formula & case & theory & remark & result \\
\hline
hydroxylated α-Al2O3(0001) surface with 15.3 bridging OH groups per nm² & band of the skeletal bend at C bonded to three C and Ru (the lower in wavenumber of 2 such; one mode per cell) at the reacting site after the step O-H* + Ru(EtCp)2 → O-Ru(EtCp)* + EtCpH, 1.4 nm² supercell & DFT (PBEsol) & not checked against measurements; the product may have lower forms; rough, from few k-points & infrared band strength per cell, summed over the two in-plane axes 21 km/mol \\
clean Rh(111) & surface Rh atom (bonded to 9 Rh, and to Cu of the adsorbate; level with the adsorbate-free surface's top heavy atom; one of 3 alike) beside the adsorbed product of the step Cu(acac)2 → Cu(acac)* + acac*, at a coverage of 1.01/nm² & PBEsol ΔSCF on r2SCAN+rVV10 geometries & its lab check passed, but had no case like this; the product may have lower forms & EB(Rh 3d5/2) (EF = 0, calibrated to one experimental line) 306.89 eV; Rh 3d5/2 core-level shift with respect to the substrate line -0.33 eV \\
dissociation of adsorbed CH3OH into adsorbed CH3O and H on CH3-precovered Ru(0001) (5.9 CH3 per nm²) & 1.02 nm² surface supercell & harmonic transition-state theory on optB88-vdW//rev-vdW-DF2 & the same calculation in rev-vdW-DF2 missed its lab check on clean surfaces' barriers; any barrier to entering the layer is left out & log10 of the reactive sticking probability at 300 °C, assuming no blocking by the layer -1.6 \\
amorphous In-Ga oxide (In:Ga = 2:1) & O atom (bonded to 1 In and 2 Ga at 1.92 to 2.06 Å), defect-free, quenched sample 5 & r2SCAN with semicore states & such values missed their lab check; a learned potential made the glass & ¹⁷O C_Q 6.20 MHz \\
MFM capacitor at 0 V (ferroelectric: Pca21 Hf0.5Zr0.5O2 (111), both electrodes: Pt (111)) & 6 cation planes thick, ordered alloy, fcc Pt strained to fit the film, abrupt single-domain model, polarization counted from cubic fluorite, with W in place of all the outermost cations and 1 O added for each outermost cation at its top interface, polarized away from the top interface & LDA on r2SCAN+rVV10 geometries & not checked against measurements; an electrode reconstructed; sensitive to spin; the film became distorted at an interface & out-of-plane electric field in the film (negative when opposite to the polarization) 0.6 MV/cm \\
amorphous In-Zn oxide (In:Zn = 5:1) & O atom (of a hydroxyl; neighbours Zn at 1.97 Å (which has 3 O), In at 2.13 Å (6 O), In at 2.36 Å (6 O); H at 1.048 Å; 1.05 Å from the defect) at interstitial H (charge -1; as a hydroxyl; nearest metals Zn at 2.4 Å, In at 2.6 Å, In at 2.6 Å, In at 2.7 Å and In at 2.9 Å) & r2SCAN meta-GGA & such values missed their lab check; a learned potential made the glass; metals trap two of the electrons, and in HSE06 such forms are almost never as stable as charge +1; includes a lasting rearrangement of the glass; the sign means little, as η is near 1 & ¹⁷O C_Q 1.64 MHz; quadrupolar asymmetry 0.72 \\
SnS2-supported SnSSe layer (Se-Sn-S upward) in AbC BaC registry & stacking order: bottom → top, anions: uppercase, in-plane lattices: strained to match & rev-vdW-DF2 & not checked against measurements & VBM energy with the top-side vacuum level set to zero -6.384 eV; CBM vs. vacuum (top surface) -5.795 eV \\
a-InGaZnO (In:Ga:Zn = 1:4:1) & O atom (bonded to 2 Ga and 1 Zn; to 1 In, 2 Ga and 1 Zn without the defect; 2.42 Å from the defect) at interstitial H (charge +1; as a hydroxyl; nearest metals Zn at 2.5 Å, Ga at 2.6 Å, In at 2.6 Å, Ga at 2.8 Å and Ga at 2.8 Å) & LAK on r2SCAN geometries & such values missed their lab check; a learned potential made the glass; includes a lasting rearrangement of the glass & ¹⁷O C_Q 3.02 MHz \\